Computed values

Formula  Case  Method  Remark  Solute binding energy relative to a substitutional site in bulk Mo, negative if bound [eV]
Ti impurity at the bcc Mo Σ7 (321)[-111] symmetric tilt GB  substituting for Mo 2.9 Å from the boundary plane, one solute atom per 0.93 nm²  r²SCAN  this method missed its lab check  0.13